Simulation summary

hydroxylated monoclinic HfO2 (-111) facet with 2.3 terminal OH and 2.3 μ-OH groups per nm², F atom (bonded to Hf, and to Hf of the surface; one of 2 alike) of intact adsorbed HfF4, adsorbate coverage of 0.76 per nm² by r2SCAN+rVV10 => F–Hf bond length 2.07 angstrom, F(adsorbate)-Hf(surface) bond distance 2.13 angstrom, height z (z = 0 at the top heavy atom of the adsorbate-free surface) 0.4 angstrom
β-Si3N4(0001) slab terminated by 6.0 NH2 and 6.0 NH per square nanometer of surface, F atom (bonded to Hf; accepting an H bond from N; one of 2 alike) of intact adsorbed HfF4, adsorbate coverage of 0.67 per nm² by r2SCAN+rVV10 => F–Hf bond length 1.95 angstrom, length of the hydrogen bond accepted from nitrogen, measured between H and the acceptor 2.19 angstrom, height z (z = 0 at the top heavy atom of the adsorbate-free surface) 1.6 angstrom
Mo(110), with half a layer of O in threefold hollows (2×1), F atom (bonded to Hf; one of 2 alike) of intact adsorbed HfF4, coverage 0.89 per nm² by r2SCAN+rVV10 => F–Hf bond length 1.89 angstrom, height z (z = 0 at the top heavy atom of the adsorbate-free surface) 3.1 angstrom